Relaxed structures from a DFT study of these cases:
- Ti on Si's site with added H near the interface of Si4O5N2 on Si(001)
- Ti on Si's site near the interface of Si4O5N2 on Si(001)

They can include metastable forms and reference structures, such as a clean host or a free molecule. Learned potentials proposed many of the starting structures, and made any amorphous part.

A periodic cell (H7N22O54Si153Ti, charge +1), relaxed in r2SCAN:
237
Lattice="11.5491 0 0 0 11.5491 0 -0.5436 -0.5228 28.8671" pbc="T T T"
O 10.914 7.299 0.17
O 3.303 11.333 0.316
O 0.395 11.358 0.295
Si 10.301 11.423 0.491
Si 2.198 3.559 0.646
Si 9.297 3.849 0.567
O 5.141 6.028 0.584
Si 4.568 7.541 0.646
Si 4.945 11.255 0.614
Si 5.201 3.284 0.821
Si 9.466 7.454 1.003
Si 2.267 7.599 1
Si 1.846 11.359 1.11
Si 9.557 1.794 1.804
O 5.54 8.073 1.843
Si 5.466 5.242 2.026
Si 1.788 5.535 2.002
Si 9.548 9.588 1.951
Si 5.483 1.458 2.129
Si 1.835 1.833 2.225
Si 9.372 5.522 2.224
Si 5.527 9.668 2.277
Si 1.814 9.431 2.368
Si 7.578 1.728 3.251
Si 11.35 1.868 3.4
Si 7.38 5.619 3.402
Si 11.402 5.571 3.409
Si 7.61 9.663 3.376
Si 3.641 5.57 3.49
Si 11.334 9.467 3.502
Si 3.693 1.732 3.621
Si 3.682 9.578 3.73
Si 7.482 3.663 4.712
Si 7.488 7.622 4.688
Si 7.575 -0.056 4.806
Si 11.375 3.719 4.84
Si 11.349 7.509 4.795
Si 11.356 11.459 4.772
Si 3.69 3.698 4.899
Si 3.69 7.523 4.858
Si 3.633 -0.09 5.043
Si 9.403 3.722 6.125
Si 9.398 7.546 6.115
Si 1.658 -0.099 6.244
Si 5.651 -0.109 6.209
Si 9.468 -0.09 6.18
Si 1.739 3.699 6.221
Si 5.633 3.689 6.198
Si 1.727 7.546 6.17
Si 5.631 7.569 6.169
Si 9.441 1.828 7.535
Si 5.637 5.643 7.538
Si 9.406 5.641 7.511
Si 1.697 9.486 7.519
Si 5.609 9.494 7.535
Si 9.434 9.489 7.49
Si 1.71 1.801 7.597
Si 5.618 1.787 7.574
Si 1.736 5.645 7.564
Si 3.67 1.779 8.897
Si 7.533 1.798 8.915
Si 11.34 1.816 8.928
Si 3.689 5.65 8.908
Si 7.527 5.639 8.927
Si 11.336 5.637 8.897
Si 3.639 9.516 8.851
Si 7.529 9.509 8.893
Si 11.344 9.503 8.884
Si 3.673 3.696 10.25
Si 3.647 7.624 10.245
Si 11.335 7.59 10.233
Si 3.646 -0.143 10.251
Si 7.537 -0.122 10.275
Si 11.334 -0.125 10.264
Si -0.192 3.719 10.286
Si 7.511 3.707 10.273
Si 7.546 7.59 10.251
Si 1.725 -0.105 11.61
Si 5.575 -0.085 11.591
Si 1.762 3.682 11.623
Si 5.578 3.721 11.625
Si 9.424 3.655 11.617
Si 1.702 7.575 11.62
Si 9.452 7.608 11.633
Si 5.596 7.697 11.585
Si 9.444 -0.148 11.674
Si 9.466 5.618 12.85
Si 5.524 5.738 12.869
Si 1.725 1.776 13.047
Si 5.567 1.789 13.011
Si 9.436 1.763 13.046
Si 1.731 5.61 12.967
Si 1.65 9.542 12.969
Si 5.758 9.628 13.018
Si 9.436 9.495 13.074
Ti 3.726 8.523 13.871
Si 7.506 5.784 14.066
Si -0.231 5.431 14.263
Si 3.668 5.687 14.346
Si -0.196 1.7 14.435
Si 7.482 1.72 14.38
Si 3.663 1.83 14.409
Si -0.185 9.404 14.412
Si 7.579 9.623 14.544
H 3.877 10.227 15.041
Si 7.33 3.848 15.289
Si -0.13 7.348 15.546
Si 7.518 7.545 15.623
Si -0.193 -0.246 15.805
Si -0.28 3.589 15.84
Si 3.596 3.808 15.78
Si 3.739 -0.029 15.863
Si 7.631 -0.015 16.065
Si 3.721 7.419 16.091
Si 9.062 3.846 16.764
Si 5.64 4.406 16.817
Si 9.482 7.07 16.801
Si 1.729 0.112 17.048
H 1.756 1.614 17.041
Si 5.809 6.743 17.011
Si 1.626 6.822 17.003
Si 1.661 4.331 17.1
Si 5.604 -0.064 17.337
N 9.29 5.411 17.43
Si 9.687 -0.059 17.493
O 8.305 2.736 17.783
O 5.361 10.077 18.202
O 1.319 7.811 18.279
O 6.04 3.911 18.361
N 9.776 7.613 18.434
O 10.253 1.1 18.537
N 5.662 1.312 18.45
O 9.473 10.21 18.466
Si 6.913 2.566 18.629
O 1.976 3.647 18.56
O 6.304 6.915 18.557
Si 9.711 5.984 18.971
Si 1.847 -0.09 19.396
Si 9.389 8.916 19.442
O 11.149 5.425 19.472
O 3.408 8.637 19.547
N 3.567 -0.134 19.616
Si 4.428 9.905 19.554
Si 1.801 8.344 19.726
Si 4.547 1.289 19.816
Si 7.156 7.028 19.936
N 1.048 1.447 19.971
N 7.803 8.638 20.029
Si 10.868 1.298 20.05
O 7.42 2.289 20.127
Si 1.926 2.999 20.054
N 8.501 5.893 20.149
N 1.192 9.962 20.094
N 3.49 2.492 20.584
O 1.372 7.068 20.716
O 7.559 -0.329 20.808
Si 0.452 5.67 20.843
O 10.375 9.002 20.779
O 5.412 9.672 20.811
O 10.589 -0.034 20.91
O 10.151 2.484 20.897
O 1.329 4.259 20.984
H 6.156 6.808 20.978
Si 7.016 9.719 21.083
Si -0.109 10.176 21.21
Si 7.06 1.155 21.256
N 5.378 1.132 21.362
Si 9.024 5.619 21.761
N 10.757 5.842 22.048
H 2.919 0.492 22.102
Si 3.89 1.589 22.095
O 8.625 4.13 22.243
Si 9.264 2.651 22.275
O 8.016 1.619 22.471
O 8.106 6.682 22.568
O 7.318 9.255 22.615
O 0.526 10.382 22.694
Si 7.233 7.801 23.334
O 5.645 7.415 23.373
O 10.204 2.433 23.558
O 3.95 2.043 23.657
Si 10.968 6.153 23.736
H 1.23 4.685 23.774
O 10.808 7.74 24.074
Si 1.012 10.893 24.186
H 7.081 4.367 24.349
N 0.87 5.456 24.321
O 3.229 8.09 24.338
O 2.523 -0.073 24.377
O 9.649 5.527 24.467
O 0.072 0.561 24.664
Si 4.708 7.508 24.691
Si 3.585 1.036 24.928
N 7.842 7.742 24.931
Si 10.494 1.672 24.953
N 0.881 9.482 25.136
N 7.111 4.949 25.174
Si 8.388 6.078 25.33
Si 10.907 8.754 25.346
O 4.924 0.273 25.423
O 4.599 6.025 25.378
O 9.793 9.918 25.424
Si 2.202 8.502 25.547
O 9.207 0.926 25.593
N 5.382 8.619 25.82
O 10.987 2.804 25.981
Si 1.356 5.551 25.977
Si 7.063 8.831 26.039
N 7.276 10.553 26.02
O 3.031 1.948 26.142
Si 5.733 5.144 26.169
O 1.815 7.08 26.223
Si 8.903 11.019 26.234
O 2.481 4.47 26.402
Si 5.941 -0.078 26.654
O 10.878 7.917 26.724
O 2.964 9.385 26.655
N 5.1 3.669 26.793
Si 3.406 3.286 27.016
N 0.011 5.262 27.021
N 8.872 6.151 26.955
Si 4.459 9.106 27.17
O 6.502 1.299 27.303
Si -0.393 3.623 27.355
O 6.292 6.035 27.419
Si 10.46 6.514 27.433
O 7.456 8.383 27.557
O 9.228 11.019 27.827
Si 6.086 2.754 27.923
N 5.105 10.544 27.88
Si 7.624 6.796 27.951
O 0.729 2.826 28.191
O 4.383 7.896 28.221
O 9.903 3.607 28.342
O 7.438 3.454 28.469
H 1.202 7.332 28.516
N 3.195 2.987 28.731

A periodic cell (H7N22O54Si153Ti, charge +2, net moment 1 μB), relaxed in r2SCAN:
237
Lattice="11.5491 0 0 0 11.5491 0 -0.5436 -0.5228 28.8671" pbc="T T T"
O 10.92 7.304 0.175
O 3.307 11.345 0.344
O 0.396 11.364 0.32
Si 10.298 11.43 0.492
Si 2.201 3.559 0.635
Si 9.3 3.855 0.562
O 5.144 6.033 0.595
Si 4.577 7.548 0.647
Si 4.953 11.272 0.61
Si 5.204 3.284 0.81
Si 9.47 7.458 0.999
Si 2.273 7.604 1
Si 1.846 11.368 1.123
Si 9.557 1.804 1.81
O 5.555 8.089 1.839
Si 5.471 5.245 2.031
Si 1.791 5.539 2.011
Si 9.543 9.591 1.957
Si 5.494 1.472 2.145
Si 1.832 1.85 2.244
Si 9.376 5.529 2.225
Si 5.534 9.675 2.294
Si 1.813 9.425 2.383
Si 7.587 1.739 3.262
Si 11.345 1.881 3.406
Si 7.386 5.622 3.405
Si 11.402 5.576 3.41
Si 7.615 9.675 3.391
Si 3.642 5.567 3.492
Si 11.327 9.485 3.505
Si 3.698 1.74 3.625
Si 3.678 9.584 3.737
Si 7.486 3.675 4.723
Si 7.492 7.629 4.693
Si 11.356 -0.077 4.783
Si 7.58 -0.043 4.818
Si 11.354 7.517 4.797
Si 3.691 3.705 4.914
Si 11.373 3.733 4.852
Si 3.695 7.521 4.865
Si 3.639 -0.086 5.054
Si 9.403 3.738 6.138
Si 9.4 7.559 6.117
Si 1.658 -0.084 6.248
Si 5.656 -0.094 6.218
Si 9.469 -0.07 6.191
Si 1.738 3.709 6.227
Si 5.639 3.698 6.206
Si 1.728 7.558 6.171
Si 5.637 7.579 6.172
Si 9.445 1.846 7.548
Si 5.636 5.653 7.543
Si 9.407 5.659 7.523
Si 1.703 9.498 7.519
Si 5.612 9.505 7.537
Si 9.437 9.505 7.489
Si 1.714 1.814 7.606
Si 5.619 1.8 7.585
Si 1.738 5.655 7.567
Si 3.672 1.797 8.907
Si 7.536 1.816 8.924
Si 11.345 1.833 8.938
Si 3.69 5.668 8.907
Si 7.523 5.665 8.938
Si 11.34 5.655 8.903
Si 3.642 9.526 8.85
Si 7.533 9.523 8.891
Si 11.344 9.516 8.88
Si 3.65 -0.131 10.25
Si 3.646 7.635 10.241
Si 11.342 7.61 10.235
Si 7.542 -0.109 10.274
Si 11.34 -0.114 10.263
Si -0.182 3.737 10.295
Si 3.674 3.717 10.257
Si 7.508 3.728 10.279
Si 7.528 7.619 10.265
Si 1.728 -0.082 11.61
Si 5.579 -0.053 11.586
Si 1.77 3.702 11.642
Si 5.577 3.746 11.637
Si 9.427 3.666 11.617
Si 1.711 7.6 11.614
Si 9.452 7.622 11.626
Si 5.571 7.735 11.6
Si 9.449 -0.141 11.672
Si 9.468 5.632 12.846
Si 5.536 5.773 12.857
Si 5.556 1.809 13.013
Si 9.438 1.769 13.042
Si 1.717 5.648 12.96
Si 1.672 9.561 12.966
Si 5.736 9.674 13.036
Si 1.739 1.787 13.052
Si 9.448 9.501 13.074
Si 7.508 5.791 14.063
Si -0.233 5.433 14.266
Si 3.669 5.778 14.308
Ti 3.713 8.963 14.264
Si -0.192 1.689 14.429
Si 7.481 1.716 14.372
Si 3.664 1.777 14.433
Si -0.17 9.426 14.421
Si 7.582 9.645 14.543
Si 7.327 3.849 15.271
Si -0.14 7.355 15.542
Si 7.52 7.558 15.613
Si 3.762 -0.281 15.692
Si -0.169 -0.235 15.826
Si -0.296 3.576 15.827
Si 3.579 3.835 15.754
Si 7.627 -0.012 16.069
H 3.649 8.812 16.116
Si 3.707 7.239 16.295
Si 9.048 3.84 16.759
Si 5.632 4.386 16.8
Si 9.475 7.063 16.812
Si 1.807 0.09 17.004
H 1.855 1.592 16.999
Si 5.871 6.71 17.043
Si 1.635 4.296 17.098
Si 1.536 6.762 17.068
Si 5.558 -0.1 17.29
N 9.288 5.402 17.434
Si 9.687 -0.065 17.494
O 8.287 2.717 17.755
O 5.347 10.05 18.188
O 6.021 3.879 18.337
O 1.269 7.8 18.305
N 5.638 1.28 18.415
N 9.772 7.601 18.439
O 10.235 1.098 18.537
O 9.476 10.197 18.46
Si 6.893 2.529 18.599
O 1.974 3.625 18.551
O 6.348 6.867 18.581
Si 9.717 5.973 18.979
Si 1.849 -0.107 19.37
Si 9.393 8.911 19.446
O 11.16 5.422 19.472
O 3.397 8.616 19.524
Si 4.424 9.885 19.545
N 3.564 -0.157 19.616
Si 1.792 8.336 19.742
Si 4.541 1.265 19.798
N 1.046 1.43 19.948
Si 10.865 1.29 20.044
Si 1.925 2.977 20.047
Si 7.18 7.01 19.968
N 7.81 8.624 20.039
O 7.412 2.26 20.094
N 1.191 9.956 20.092
N 8.518 5.876 20.166
N 3.489 2.473 20.571
O 1.382 7.053 20.731
O 7.557 -0.347 20.8
Si 0.461 5.655 20.849
O 10.381 8.995 20.781
O 5.409 9.644 20.801
O 10.586 -0.039 20.908
O 10.155 2.481 20.892
O 1.333 4.24 20.977
H 6.168 6.795 20.999
Si 7.011 9.705 21.082
Si 7.059 1.139 21.238
Si -0.107 10.176 21.21
N 5.378 1.114 21.345
Si 9.037 5.605 21.777
H 2.918 0.481 22.099
Si 3.893 1.575 22.082
N 10.769 5.827 22.057
Si 9.266 2.637 22.269
O 8.628 4.118 22.256
O 8.015 1.61 22.451
O 8.119 6.674 22.579
O 7.313 9.247 22.617
O 0.527 10.382 22.695
Si 7.238 7.794 23.336
O 5.652 7.404 23.38
O 3.96 2.033 23.645
O 10.205 2.415 23.552
Si 10.979 6.148 23.742
H 1.26 4.7 23.777
O 10.813 7.735 24.078
Si 1.016 10.891 24.185
N 0.881 5.457 24.331
O 3.233 8.09 24.345
O 2.53 -0.079 24.378
H 7.086 4.366 24.354
O 9.661 5.522 24.479
O 0.08 0.558 24.675
Si 4.712 7.507 24.694
Si 3.592 1.033 24.918
Si 10.5 1.668 24.95
N 7.847 7.74 24.936
N 0.885 9.481 25.138
N 7.117 4.948 25.18
Si 8.396 6.076 25.332
Si 10.912 8.752 25.346
O 4.928 0.274 25.427
O 4.601 6.027 25.388
O 9.796 9.915 25.427
O 9.213 0.927 25.599
Si 2.205 8.505 25.552
N 5.387 8.621 25.823
O 10.989 2.807 25.976
Si 1.364 5.557 25.984
Si 7.069 8.83 26.039
N 7.282 10.552 26.026
O 3.038 1.949 26.134
Si 5.739 5.147 26.171
O 1.824 7.084 26.238
Si 8.909 11.019 26.232
O 2.486 4.473 26.415
Si 5.949 -0.076 26.651
O 10.882 7.919 26.729
O 2.966 9.391 26.662
N 5.105 3.67 26.794
Si 3.413 3.284 27.005
N 0.017 5.265 27.029
N 8.876 6.15 26.96
Si 4.462 9.111 27.167
O 6.511 1.298 27.308
Si -0.392 3.626 27.347
O 6.294 6.033 27.429
Si 10.465 6.517 27.435
O 7.457 8.385 27.562
O 9.236 11.02 27.83
Si 6.093 2.754 27.915
Si 7.627 6.798 27.949
N 5.107 10.549 27.884
O 0.726 2.824 28.192
O 4.385 7.906 28.227
O 9.906 3.604 28.341
O 7.436 3.46 28.476
H 1.202 7.344 28.52
N 3.198 2.981 28.73

A periodic cell (H7N22O54Si153Ti, charge +3), relaxed in r2SCAN:
237
Lattice="11.5491 0 0 0 11.5491 0 -0.5436 -0.5228 28.8671" pbc="T T T"
O 10.911 7.3 0.174
O 3.3 11.337 0.345
O 0.388 11.354 0.322
Si 10.291 11.424 0.487
Si 2.194 3.55 0.632
Si 9.291 3.852 0.565
O 5.141 6.025 0.594
Si 4.569 7.538 0.647
Si 4.946 11.264 0.61
Si 5.2 3.28 0.809
Si 9.46 7.45 0.996
Si 2.264 7.592 0.998
Si 1.839 11.357 1.122
Si 9.546 1.797 1.81
O 5.539 8.076 1.847
Si 5.463 5.236 2.031
Si 1.778 5.527 2.011
Si 9.532 9.584 1.951
Si 5.485 1.464 2.14
Si 1.824 1.841 2.243
Si 9.361 5.522 2.228
Si 5.524 9.665 2.291
Si 1.805 9.414 2.381
Si 7.577 1.729 3.26
Si 11.334 1.87 3.404
Si 7.375 5.615 3.41
Si 11.386 5.565 3.411
Si 7.606 9.665 3.385
Si 3.63 5.558 3.491
Si 11.316 9.474 3.499
Si 3.691 1.73 3.622
Si 3.67 9.575 3.736
Si 7.479 3.662 4.726
Si 7.482 7.621 4.692
Si 7.568 -0.055 4.813
Si 11.345 7.508 4.796
Si 11.347 11.459 4.78
Si 3.683 3.694 4.911
Si 11.36 3.719 4.858
Si 3.686 7.511 4.86
Si 3.63 11.453 5.051
Si 9.388 7.547 6.118
Si 1.647 -0.097 6.244
Si 5.647 -0.107 6.214
Si 9.456 -0.088 6.188
Si 1.728 3.695 6.225
Si 5.629 3.686 6.205
Si 9.39 3.718 6.151
Si 1.719 7.546 6.168
Si 5.627 7.569 6.17
Si 5.629 5.642 7.54
Si 9.404 5.65 7.527
Si 1.697 9.486 7.515
Si 5.601 9.493 7.534
Si 9.431 9.49 7.491
Si 1.706 1.797 7.602
Si 5.608 1.783 7.583
Si 9.438 1.812 7.561
Si 1.733 5.642 7.562
Si 3.662 1.782 8.905
Si 7.516 1.797 8.931
Si 11.344 1.805 8.944
Si 7.51 5.647 8.939
Si 11.338 5.641 8.905
Si 3.681 5.652 8.904
Si 3.633 9.514 8.85
Si 7.516 9.506 8.894
Si 11.339 9.499 8.881
Si -0.192 7.598 10.241
Si 3.64 7.621 10.235
Si -0.193 -0.144 10.276
Si 3.642 -0.147 10.252
Si 7.519 -0.139 10.287
Si -0.185 3.716 10.286
Si 3.675 3.7 10.252
Si 7.511 3.708 10.277
Si 7.511 7.606 10.268
Si 1.739 -0.129 11.649
Si 5.543 -0.098 11.628
Si 1.764 3.685 11.623
Si 5.582 3.726 11.628
Si 9.432 3.662 11.614
Si 1.719 7.576 11.633
Si 9.446 7.598 11.605
Si 5.54 7.702 11.619
Si 9.443 -0.126 11.655
Si 9.471 5.625 12.85
Si 5.538 5.736 12.855
Si 1.752 1.777 13.04
Si 5.568 1.795 13.01
Si 9.443 1.772 13.046
Si 1.744 5.614 12.953
Si 1.831 9.502 13.013
Si 9.362 9.502 13.007
Si 5.679 9.606 13.031
Si 7.509 5.785 14.055
Si -0.21 5.431 14.247
Si 3.679 5.68 14.299
Si -0.226 9.415 14.333
Si -0.171 1.711 14.419
Si 7.487 1.728 14.372
Si 3.67 1.808 14.424
Si 7.517 9.639 14.542
Si 7.336 3.855 15.282
Si -0.151 7.37 15.515
Ti 2.158 9.466 15.502
Si 7.517 7.553 15.602
H 3.92 8.806 15.632
Si 3.826 -0.202 15.682
Si 3.627 3.806 15.745
Si -0.208 -0.25 15.783
Si -0.286 3.603 15.834
Si 7.638 -0.003 16.053
Si 3.771 7.294 16.055
H 1.941 1.487 16.85
Si 9.06 3.86 16.762
Si 5.645 4.4 16.816
Si 9.466 7.092 16.819
Si 5.852 6.73 17.03
Si 1.622 6.879 16.993
Si 1.75 0.017 17.067
Si 1.694 4.307 17.056
Si 5.597 -0.072 17.313
N 9.294 5.43 17.421
Si 9.68 -0.06 17.513
O 8.312 2.739 17.768
O 1.323 7.914 18.236
O 5.359 10.077 18.187
N 5.66 1.31 18.418
O 6.047 3.908 18.356
N 9.783 7.625 18.439
O 10.259 1.107 18.525
O 1.976 3.654 18.527
O 9.467 10.21 18.472
Si 6.919 2.559 18.614
O 6.323 6.918 18.567
Si 9.716 5.99 18.974
Si 1.852 -0.079 19.44
O 11.16 5.434 19.452
O 3.409 8.651 19.53
Si 9.386 8.92 19.46
Si 4.437 9.913 19.546
N 3.571 -0.123 19.59
Si 1.806 8.373 19.728
Si 4.555 1.301 19.797
N 1.054 1.462 19.944
Si 10.868 1.312 20.046
Si 1.939 3.016 20.036
Si 7.163 7.025 19.96
N 7.803 8.637 20.042
O 7.431 2.272 20.103
N 8.511 5.893 20.15
N 1.197 9.98 20.116
N 3.498 2.502 20.561
O 1.374 7.076 20.668
O 7.565 -0.332 20.807
Si 0.455 5.678 20.832
O 10.38 9.011 20.785
O 5.413 9.681 20.804
O 10.594 -0.022 20.899
O 10.158 2.498 20.888
O 1.342 4.273 20.956
H 6.149 6.797 20.985
Si 7.016 9.722 21.094
Si 7.067 1.155 21.249
Si -0.115 10.189 21.23
N 5.382 1.138 21.339
Si 9.033 5.625 21.768
N 10.77 5.851 22.041
H 2.917 0.506 22.078
Si 3.898 1.596 22.084
O 8.632 4.135 22.241
Si 9.271 2.657 22.274
O 8.02 1.628 22.459
O 8.11 6.697 22.555
O 7.312 9.261 22.624
O 0.515 10.399 22.706
Si 7.233 7.803 23.339
O 5.646 7.416 23.373
O 10.215 2.426 23.55
O 3.963 2.039 23.645
Si 10.977 6.158 23.737
H 1.214 4.663 23.795
O 10.818 7.744 24.075
Si 1.012 10.902 24.202
H 7.08 4.364 24.348
N 0.875 5.457 24.324
O 3.229 8.095 24.341
O 2.528 -0.069 24.365
O 9.649 5.532 24.453
O 0.079 0.571 24.686
Si 4.707 7.508 24.691
Si 3.59 1.036 24.92
N 7.845 7.74 24.933
Si 10.491 1.676 24.955
N 0.882 9.488 25.143
N 7.112 4.947 25.172
Si 8.39 6.075 25.327
Si 10.909 8.757 25.349
O 4.924 0.272 25.425
O 4.597 6.025 25.377
O 9.793 9.92 25.422
O 9.2 0.929 25.585
Si 2.203 8.507 25.551
N 5.383 8.616 25.824
O 10.964 2.817 25.982
Si 1.357 5.556 25.981
Si 7.065 8.828 26.041
N 7.277 10.55 26.026
O 3.03 1.951 26.13
Si 5.732 5.144 26.164
O 1.814 7.085 26.228
Si 8.902 11.021 26.227
O 2.481 4.474 26.41
Si 5.943 -0.079 26.653
O 10.874 7.92 26.728
O 2.963 9.388 26.663
N 5.099 3.669 26.791
Si 3.407 3.285 27.005
N 0.014 5.266 27.029
N 8.873 6.145 26.954
Si 4.459 9.104 27.169
O 6.504 1.296 27.307
Si -0.398 3.63 27.355
O 6.288 6.031 27.421
Si 10.46 6.517 27.434
O 7.457 8.38 27.561
O 9.235 11.027 27.824
Si 6.089 2.753 27.912
Si 7.622 6.791 27.944
N 5.102 10.545 27.885
O 0.724 2.819 28.184
O 4.381 7.901 28.231
O 9.912 3.615 28.363
O 7.437 3.456 28.466
H 1.192 7.33 28.518
N 3.193 2.978 28.729

A periodic cell (H7N22O54Si153Ti, charge +3), relaxed in r2SCAN:
237
Lattice="11.5491 0 0 0 11.5491 0 -0.5436 -0.5228 28.8671" pbc="T T T"
O 10.917 7.299 0.169
O 0.392 11.36 0.328
O 3.307 11.345 0.355
Si 9.295 3.854 0.549
Si 10.293 11.429 0.48
Si 2.198 3.552 0.622
O 5.144 6.027 0.594
Si 4.58 7.545 0.638
Si 4.955 11.275 0.598
Si 5.202 3.277 0.794
Si 9.466 7.453 0.984
Si 2.275 7.599 0.987
Si 1.843 11.365 1.121
Si 9.552 1.803 1.81
O 5.556 8.089 1.832
Si 5.47 5.238 2.027
Si 1.79 5.536 2.011
Si 9.535 9.586 1.953
Si 5.496 1.473 2.146
Si 1.827 1.851 2.248
Si 9.374 5.527 2.221
Si 5.533 9.67 2.296
Si 1.809 9.413 2.382
Si 7.587 1.736 3.261
Si 11.34 1.879 3.402
Si 7.387 5.615 3.4
Si 11.4 5.569 3.402
Si 7.613 9.673 3.391
Si 3.64 5.555 3.486
Si 11.32 9.485 3.497
Si 3.697 1.735 3.619
Si 3.672 9.577 3.734
Si 7.486 3.672 4.723
Si 7.491 7.624 4.689
Si 11.354 -0.082 4.784
Si 7.579 -0.047 4.819
Si 11.354 7.513 4.792
Si 3.689 3.7 4.915
Si 11.37 3.732 4.853
Si 3.696 7.511 4.863
Si 3.639 11.454 5.053
Si 9.402 3.734 6.137
Si 9.399 7.557 6.11
Si 1.656 -0.087 6.245
Si 5.656 -0.098 6.215
Si 9.466 -0.072 6.19
Si 1.736 3.703 6.223
Si 5.638 3.693 6.202
Si 1.727 7.554 6.164
Si 5.637 7.573 6.167
Si 9.445 1.843 7.546
Si 5.631 5.648 7.538
Si 9.407 5.657 7.517
Si 1.706 9.493 7.515
Si 5.611 9.501 7.533
Si 9.438 9.501 7.483
Si 1.713 1.81 7.603
Si 5.617 1.796 7.583
Si 1.736 5.651 7.562
Si 3.643 9.521 8.847
Si 3.671 1.793 8.903
Si 7.535 1.812 8.919
Si 11.344 1.827 8.933
Si 3.688 5.664 8.902
Si 7.522 5.663 8.93
Si 11.338 5.652 8.897
Si 7.532 9.519 8.885
Si 11.342 9.512 8.872
Si 3.65 -0.135 10.244
Si 3.67 3.713 10.25
Si 3.646 7.629 10.235
Si 11.344 7.606 10.227
Si 7.543 -0.113 10.267
Si 11.343 -0.119 10.255
Si -0.181 3.734 10.287
Si 7.506 3.725 10.271
Si 7.526 7.616 10.257
Si 1.728 -0.089 11.605
Si 5.58 -0.056 11.579
Si 1.768 3.698 11.637
Si 5.575 3.744 11.63
Si 9.427 3.661 11.608
Si 1.71 7.597 11.608
Si 9.451 7.618 11.616
Si 5.571 7.732 11.595
Si 9.45 -0.147 11.663
Si 9.467 5.629 12.835
Si 5.532 5.77 12.849
Si 1.739 1.782 13.043
Si 5.555 1.809 13.004
Si 9.439 1.764 13.03
Si 1.715 5.645 12.95
Si 1.672 9.555 12.962
Si 5.739 9.673 13.027
Si 9.449 9.496 13.065
Si 7.507 5.786 14.055
Si -0.234 5.429 14.259
Si 3.665 5.777 14.304
Ti 3.717 8.953 14.257
Si -0.193 1.683 14.423
Si 7.482 1.711 14.364
Si 3.663 1.771 14.427
Si -0.172 9.42 14.415
Si 7.583 9.641 14.535
Si 7.325 3.844 15.26
Si -0.142 7.35 15.534
Si 7.517 7.553 15.603
Si 3.577 3.831 15.745
Si 3.763 11.259 15.682
Si -0.168 -0.241 15.818
Si -0.297 3.572 15.815
Si 7.627 -0.017 16.06
H 3.645 8.812 16.106
Si 3.703 7.239 16.293
Si 9.045 3.834 16.755
Si 5.631 4.383 16.791
Si 9.472 7.057 16.807
Si 1.808 0.084 16.999
H 1.854 1.586 16.98
Si 5.868 6.71 17.038
Si 1.634 4.291 17.093
Si 1.531 6.759 17.065
Si 5.558 -0.105 17.287
N 9.286 5.396 17.425
Si 9.688 -0.07 17.49
O 8.283 2.71 17.743
O 5.346 10.045 18.178
O 6.021 3.875 18.325
O 1.263 7.798 18.297
N 5.636 1.276 18.406
N 9.768 7.596 18.43
O 9.472 10.191 18.449
O 10.236 1.095 18.527
O 1.973 3.617 18.54
Si 6.891 2.524 18.593
O 6.35 6.863 18.572
Si 9.714 5.968 18.974
Si 1.849 -0.111 19.368
Si 9.39 8.906 19.44
O 11.159 5.418 19.461
O 3.394 8.611 19.509
Si 4.422 9.879 19.537
N 3.563 -0.162 19.606
Si 1.79 8.332 19.735
Si 4.54 1.26 19.793
N 1.045 1.425 19.939
Si 10.864 1.286 20.038
Si 1.924 2.972 20.04
Si 7.178 7.006 19.963
N 7.808 8.62 20.031
O 7.41 2.256 20.086
N 1.19 9.952 20.086
N 8.516 5.872 20.159
N 3.489 2.469 20.562
O 1.381 7.048 20.722
O 7.555 -0.352 20.79
Si 0.46 5.65 20.84
O 10.38 8.99 20.771
O 5.407 9.638 20.792
O 10.583 -0.045 20.898
O 10.153 2.477 20.882
O 1.331 4.236 20.966
H 6.163 6.789 20.992
Si 7.009 9.702 21.075
Si 7.058 1.135 21.232
Si -0.11 10.171 21.203
N 5.377 1.11 21.337
Si 9.035 5.599 21.77
N 10.768 5.822 22.048
H 2.917 0.48 22.093
Si 3.892 1.573 22.075
O 8.626 4.114 22.249
Si 9.265 2.633 22.26
O 8.015 1.604 22.443
O 8.118 6.669 22.573
O 7.312 9.243 22.61
O 0.522 10.376 22.689
Si 7.237 7.79 23.327
O 5.65 7.401 23.373
O 10.207 2.411 23.542
O 3.959 2.029 23.64
Si 10.978 6.143 23.733
H 1.268 4.703 23.767
O 10.81 7.73 24.073
Si 1.013 10.886 24.177
H 7.081 4.365 24.344
N 0.88 5.454 24.325
O 3.23 8.089 24.341
O 2.528 -0.085 24.371
O 9.662 5.517 24.473
O 0.079 0.553 24.67
Si 4.708 7.505 24.684
Si 3.589 1.027 24.907
Si 10.498 1.664 24.938
N 7.845 7.735 24.929
N 0.882 9.478 25.134
N 7.115 4.943 25.173
Si 8.394 6.072 25.321
Si 10.91 8.748 25.338
O 4.925 0.269 25.422
O 4.597 6.026 25.383
O 9.793 9.91 25.422
Si 2.202 8.502 25.547
O 9.21 0.926 25.592
N 5.385 8.619 25.817
O 10.986 2.802 25.969
Si 1.361 5.555 25.975
Si 7.068 8.826 26.03
N 7.282 10.548 26.022
O 3.035 1.941 26.128
Si 5.736 5.146 26.16
O 1.822 7.08 26.237
Si 8.909 11.017 26.219
O 2.482 4.47 26.414
Si 5.95 -0.079 26.64
O 10.878 7.918 26.725
O 2.961 9.386 26.662
N 5.101 3.668 26.786
Si 3.41 3.279 26.989
N 0.016 5.262 27.024
N 8.873 6.144 26.953
Si 4.46 9.107 27.157
O 6.513 1.294 27.302
Si -0.396 3.623 27.335
O 6.288 6.026 27.425
Si 10.461 6.514 27.424
O 7.454 8.382 27.556
O 9.237 11.022 27.822
Si 6.091 2.751 27.898
Si 7.622 6.794 27.935
N 5.104 10.548 27.879
O 0.717 2.82 28.188
O 4.389 7.909 28.226
O 9.902 3.6 28.334
O 7.427 3.458 28.475
H 1.198 7.342 28.511
N 3.194 2.974 28.723
